| Compound | Space group | Functional | Energy of mixing from TiO2 and HfO2 in the P42/mnm structure [meV/atom] |
|---|---|---|---|
| ordered Hf0.5Ti0.5O2 | No. 109 | DFT-LDA | 19.89 |